crystal	space group	case	theory	remark	DOS near EF (about ±0.2 eV) [states/eV per atom]
(100)-oriented CaZn2GaAl surface	No. 119	10.1 Å thin film	r2SCAN+SOC	doubtful	0.369
(100)-oriented Mo2BC surface	No. 63	7.7 Å thin film	DFT-PBEsol	-	0.567
TaRu2Ge	I4/mmm	(100) surface, 6.2 Å film	DFT-HSE06	-	0.675
(100)-oriented RhCoP surface	No. 129	8.8 Å thin film	DFT-r2SCAN	-	0.930